Within r²SCAN+rVV10, C13H14N2O3S [P-1, triclinic] is found to have an occupation n_2p per C atom of 2.7, a normalized first moment of the occupied C 2p projected density of states about the VBM of -5.06 eV, an occupation n_1s per H atom of 0.7, a normalized first moment of the occupied H 1s projected density of states about the VBM of -5.84 eV, an occupation n_2p per O atom of 4.4 and a normalized first moment of the occupied O 2p projected density of states about the VBM of -3.94 eV. Within r²SCAN+U, K2Mn3(AsO4)3 [C2/c, monoclinic] is found to have a mean atoms-in-molecules (AIM) basin volume for K of 17.5 Å³, a mean atoms-in-molecules (AIM) basin volume for Mn of 9.7 Å³, a mean atoms-in-molecules (AIM) basin volume for As of 7.6 Å³ and a mean atoms-in-molecules (AIM) basin volume for O of 14.4 Å³. Within DFT-r2SCAN, Ca3YRh8 [R3m, rhombohedral] is found to have an occupation n_4d per Y atom of 2.0, an Y 4d-band center vs. EF (occupied states) of -2.29 eV, an occupation n_4d per Rh atom of 8.4 and a Rh 4d-band center vs. EF (occupied states) of -2.24 eV. MnSO4 (manganese sulfate) [Pmn21, orthorhombic] was studied in r²SCAN+U, where its hole effective mass along the a axis equals 3.1 m0, its hole eff. mass (b direction) equals 15 m0 and its mh* (∥ c) equals 18 m0.